First-principles data

Ga<sub>2</sub>InNi<sub>5</sub> (space group I4/mmm) by r²SCAN => plasma energy ħω_p 4.97 eV, RMS Fermi velocity 4.60 ×10⁵ m/s, figure of merit ρ<sub>0λ</sub> 9.84 ×10⁻¹⁶ Ω m², ħω_p,min 4.56 eV, maximum Drude plasma frequency 5.71 eV, ρ × λ (best axis) 8.06 ×10⁻¹⁶ Ω m²
KTl2MgF5 (space group Immm) by r²SCAN => mean Bader atomic volume of potassium 20.2 Å3, mean Bader atomic volume of thallium 28.3 Å3, mean Bader atomic volume of magnesium 4.3 Å3, mean Bader atomic volume of fluorine 14.8 Å3
GaAu<sub>6</sub>Y<sub>2</sub> (space group P-3m1) by r²SCAN => Au–Ga nearest-neighbor distance 2.57 angstrom, Y–Au nearest-neighbor distance 3.06 angstrom
MoBr<sub>6</sub> (space group R-3) by r²SCAN+rVV10 shifted to the HSE06 gap => calculated optical absorption onset relative to E<sub>g</sub> 0.03 eV, threshold energy for direct absorption of 10 per micrometer 1.18 eV, optical absorption coefficient for vertical transitions at a wavelength of 589 nm 63 per μm, theoretical maximum power conversion efficiency of a 0.5 μm thick solar cell from direct absorption 24.6 %